Calculations on Si on Y's site next to Si on Y's site in cubic Y2O3 (space group Ia-3) (charge +1, spin 1/2, on the Y site with 6 O at a mean 2.28 Å and the Y site with 6 O at a mean 2.28 Å, about C1 symmetry, nucleus: Y with 6 O at 2.17 to 2.56 Å, with the most spin) with HSE06 hybrid DFT (remark: hardly checked against measurements for such a metal; this charge is never the stable one; the orbital term is left out, and may be large; the isotropic part lacks core polarization) yield a ⁸⁹Y hyperfine A-tensor eigenvalue of smallest magnitude of -102 MHz, an intermediate-magnitude principal value of the ⁸⁹Y hyperfine tensor of -104 MHz and a ⁸⁹Y hyperfine A-tensor eigenvalue of largest magnitude of -112 MHz.